Simulation summary

Crystal & Symmetry & System & Method & Remark & Electron affinity [eV] \\
\hline
KPrS2O8 & P-1 & (010) face, terminated by O over O and K, from the bulk band edges & r2SCAN & 4f levels left out & 1.29 \\
MoLaO4 & C2/c & (110) face, terminated by La over O, from the bulk band edges & HSE06 & - & 1.64 \\
La2Zn2SbAsO2 & P4mm & (102) surface, ending in Zn over O and As, from the bulk band edges & r2SCAN & - & 3.40 \\
VMgLa2O6 & R-3 & (11-20) face, terminated by O over O and O, from the bulk band edges & r²SCAN+U & - & 3.81 \\